Calculated properties

compound, system, functional, result
"tetragonal (P42/nmc) phase of Hf₀.₂₅Zr₀.₇₅O₂ doped with Sc on 12.5% of cation sites, with 3.12% of the O sites vacant for charge compensation", "stress-free, Zr₂₁Hf₇Sc₄O₆₂ SQS supercell, one configuration", r2SCAN+rVV10, effective coordination number of Sc 6.5; mean bond length of Sc 2.156 Å; effective coordination number of Zr 7.0; mean bond length of Zr 2.163 Å; effective coordination number of Hf 6.8; mean bond length of Hf 2.142 Å
P21/c monoclinic phase of ZrO₂ with Sc dopants at 12.5% of cation sites and charge-neutralizing O vacancies at 3.12% of sites, "Zr₂₈Sc₄O₆₂ SQS supercell, one configuration, matched to the polar phase's (001) plane at -2% biaxial strain, own lowest-energy orientation", r2SCAN+rVV10, effective coordination number of Sc 6.1; mean bond length of Sc 2.101 Å; effective coordination number of Zr 6.5; mean bond length of Zr 2.114 Å; effective coordination number of O 3.4; mean bond length of O 2.113 Å